DFT results

r2SCAN run on Y4TeSe2 (space group R-3m) finished: formation energy = -1.60 eV atom⁻¹
HSE06 run on Cs2LiAgBr4 (space group P4mm) finished: lattice parameter a = 5.272 Å, lattice constant c = 10.25 Å, volumetric mass density = 4.082 g/cc, mean nearest-neighbor separation = 2.889 Å, average nearest-neighbor distance for bromine atoms = 2.665 Å
PBEsol run on InMnF3 (010) (space group Ama2), 13.5 Å thick (remark: not the ground state) finished: conduction band minimum below the vacuum level = 2.69 eV
r2SCAN run on mitrofanovite Pt3Te4, Li_Pt defect (next to 3 Pt and 3 Te), 1/12 substitution finished: lattice parameter a = 4.033 Å, lattice constant c = 36.44 Å, mean dopant-site bond length (CN = 6) = 2.740 Å, volume change per atom = -0.175 %
r²SCAN+D3(BJ)-ATM run on RbSnCl3 (space group R-3), neutral Sn-on-Cl antisite, 30-atom cell, from the pure elements (remark: doubtful: it includes the strain energy of another functional's geometry) finished: defect formation energy = 4.58 eV
r2SCAN run on Cs4RuO4 (010) (space group C2/m), 6.6 Å thick finished: ionization potential (IP) = 1.13 eV
HSE06 run on BaRuCoO5 (space group C2/c), neutral V_O defect (site 1 of 3), 32-atom host supercell, chemical potentials taken from the elemental phases (remark: doubtful: it includes the strain energy of another functional's geometry) finished: defect formation energy = 1.88 eV
r²SCAN+rVV10 run on Be2SeTe (space group I-42d), P substituting for Se, 1 in 16 finished: theoretical largest eigenvalue gap in the neighborhood of the Fermi level = 2.481 eV, theoretical HOMO-LUMO gap = 0.000 eV
r²SCAN+SOC run on Pt (space group P63/mmc) finished: electronic density of states near the Fermi level (within about 0.4 eV) = 1.381 states/eV per atom
r2SCAN run on NbV6Mo2, (001) film, about 9 Å thick, orientation given in the ordered crystal's axes, with tantalum in place of the outermost vanadium finished: work function = 3.60 eV
MACE-MPA-0 (machine-learned potential) run on Cs5AuBr4 (space group I4/mmm) finished: incompressibility = 9 GPa
MACE-MPA-0 (machine-learned potential) run on FeNiAs (space group P-62m), Pt_Ni defect, 1/9 substitution (remark: not the ground state) finished: energy of substitution = 0.37 eV
r2SCAN run on RuCrP2 (space group Pmc21) finished: lattice parameter a = 3.039 Å, cell parameter along the b axis = 6.103 Å, lattice constant c = 5.446 Å, volumetric mass density = 7.068 g/cc, mean nearest-neighbor separation = 2.297 Å, shortest nearest-neighbor distance = 2.269 Å
r²SCANh run on CaCl2 (space group Pbcn), Bi_Ca defect, 1/8 substitution finished: theoretical largest eigenvalue gap in the neighborhood of the Fermi level = 2.852 eV, theoretical HOMO-LUMO gap = 1.927 eV, cell spin magnetic moment = 1 μ_B, largest atomic spin magnetic moment = 0.442 μ_B; vs lab value: undoped CaCl2 (Pnnm): band gap = 10.5 eV (single crystal, XPS and quantum yield)
r²SCAN+rVV10 run on Pb8S5Se3 (space group Pm), neutral Pb-on-S antisite (site 1 of 5), 32-atom cell finished: cell spin magnetic moment = 1.908 μ_B, largest atomic spin magnetic moment = 0.471 μ_B
r2SCAN run on PtAl4Ga (space group P4/mmm) finished: incompressibility = 106 GPa
HSE06 run on K2MnHgCl6 (space group P-1), I_Cl defect (site 2 of 3), 1/18 substitution (remark: not the ground state; doubtful: this method may have relaxed the cell to another structure than the given one) finished: theoretical largest eigenvalue gap in the neighborhood of the Fermi level = 2.812 eV, theoretical HOMO-LUMO gap = 2.812 eV
HSE06 run on Pt7Cu5 (space group C2/m), (010) surface, 4.0 Å film finished: theoretical E_g = 0.00 eV
PET-OMat-S (machine-learned potential) run on Cs2PtI2Br2 (space group Pmm2) finished: volume = 49.3 Å^3/atom
PBEsol+DMFT run on trirutile-type NiTa2O6, Ag_Ta defect, 12.5% Ag doping finished: largest paramagnetic-state d-shell local moment at long times = 1.839 μ_B, max. d-shell μ_inst = 1.885 μ_B
WC run on ordered Rb0.25K0.75Na0.5Li0.5Te (space group Fmm2) (remark: doubtful: it includes the strain energy of another functional's geometry) finished: formation energy = -1.01 eV atom⁻¹
PBEsol run on NiAg11Sn4 (space group Pmm2), Bi_Sn defect (site 1 of 4), 1/8 substitution finished: electronic density of states near the Fermi level (within about 0.4 eV) = 0.327 states/eV per atom
PBEsol run on MoAl12 (space group Im-3), Ni_Al defect, 4.17% Ni doping finished: electronic density of states near the Fermi level (within about 0.4 eV) = 0.464 states/eV per atom
HSE06 run on KAu3Sn3 (space group Pmmn) finished: theoretical E_g = 0.00 eV
r2SCAN run on Ca2Ir3NiGe4 (space group C222) finished: electronic density of states near the Fermi level (within about 0.4 eV) = 0.528 states/eV per atom
HSE06 run on La3Bi2Se (10-10) (space group P-3m1), 3.9 Å thick (remark: doubtful: it includes the strain energy of another functional's geometry) finished: E_surf = 1.15 J m⁻²
HSE06 run on K5H3F2 (space group C2/m), (110) surface, 14.6 Å film finished: theoretical minimum direct energy gap = 3.390 eV
HSEsol run on AgCu19 (space group P-1), Ni_Cu defect (site 9 of 10), 1/38 substitution finished: electronic density of states near the Fermi level (within about 0.4 eV) = 0.229 states/eV per atom
GW (G0W0 from r²SCAN) run on Ca2HgI4 (space group R-3m), neutral V_Ca defect, supercell of 28 atoms finished: theoretical HOMO-LUMO gap = 2.957 eV
MEAM (force field) run on L12 VPd3 (remark: without LO-TO splitting) finished: highest phonon wavenumber at q = 0 (without LO–TO splitting) = 256 1/cm
PBEsol run on ordered Cd0.5Zn0.5S (100) (space group P-4m2), 9.8 Å thick finished: ionization potential (IP) = 5.92 eV
HSE06 run on SrPtCuAl5 (010) (space group Imm2), 7.3 Å thick finished: work function = 3.87 eV